First-principles data

1. Ta3V2Pd in Cmmm: MACE-MPA-0 (machine-learned potential) transverse speed of sound in a polycrystal 2.135 km/s, elastic Debye temperature 283.6 K
2. V3Mn2Co in P4/mmm: PBEsol transverse speed of sound in a polycrystal 3.676 km/s, elastic Debye temperature 543.0 K
3. Zn3SiGe2P6 in C2: MACE-MPA-0 (machine-learned potential) transverse speed of sound in a polycrystal 3.052 km/s, elastic Debye temperature 372.1 K
4. monoclinic In₄As₃PS₈Se₈ in #5: PET-OMat-S+D3(BJ) (machine-learned potential) transverse speed of sound in a polycrystal 1.551 km/s, elastic Debye temperature 173.5 K
5. orthorhombic CdSnBiSb (cadmium tin bismuth antimonide) in #24: PET-MAD-S 1.6 (machine-learned potential) transverse speed of sound in a polycrystal 1.625 km/s, elastic Debye temperature 163.2 K
6. monoclinic Fe₄Te₃SeS₄ in #8: PET-OMat-S (machine-learned potential) transverse speed of sound in a polycrystal 3.147 km/s, elastic Debye temperature 400.7 K
7. Pd3PtO2Cl4 in C2/m: MACE-MPA-0 (machine-learned potential) transverse speed of sound in a polycrystal 1.420 km/s, elastic Debye temperature 168.8 K
8. orthorhombic intermetallic Mn₄CoNi₃ in #42: r²SCAN (remark: not the ground state; doubtful) transverse speed of sound in a polycrystal 3.678 km/s, elastic Debye temperature 563.4 K